[r2SCAN+rVV10] amorphous SiO2 with 4.1 OH/nm², dimethylbis(methylcyclopentadienyl)hafnium adsorbed on a full inhibitor layer of bis(dimethylamino)dimethylsilane (bound by SiMe2(NMe2)2 + H* → SiC4H12N* + C2H7N; 2.1 per nm²), 1.45 nm² periodic slab model (remark: not checked against measurements; one patch of a glass that a learned potential made; the slab has a lower form): molecular adsorption energy (negative if bound) = -0.88 eV